Computed values

With HSE06 ΔSCF on r2SCAN+rVV10 geometries, we obtain for a C atom (bonded to 3 C and Pt) of intact adsorbed Pt(MeCp)Me3 on hydroxylated monoclinic ZrO2 (-111) facet with 4.5 μ-OH groups per nm² (adsorbed at an areal density of 0.75/nm²) (remark: not checked against measurements) a core-level C 1s binding-energy shift (relative to C bonded to 3 C and Pt in gaseous Pt(MeCp)Me3) of -0.77 eV.
With r2SCAN ΔSCF on r2SCAN+rVV10 geometries, we obtain for an F atom (in F5W; bonded to W, and to Al of the surface; F-W 2.00 Å, F-surface Al 1.99 Å) of reacted WF6 (split into F5W (on Al and O) and F (on Al)) on clean surface of Al2O3 in the amorphous phase (adsorbed at an areal density of 0.90/nm²) (remark: not checked against measurements; one small patch, and a learned potential made the glass; other products may be lower; less sure, as electrons probably drifted into a level that the hole pulls down) a F 1s core-level shift (CLS) from the line of F bound to W in gas-phase WF6 of -1.80 eV and a core-hole screening part of the F 1s CLS relative to F bonded to W in an isolated WF6 molecule of -0.83 eV.